Task: estimate the GGA-PBEsol result for Ir₄Sb₄Te₃S (space group R3, no. 146).
Answer: direction-averaged hole mass mh (harmonic mean) 0.298 m_e and mixing energy relative to IrSbTe and IrSbS in the P213 structure 48.43 meV atom⁻¹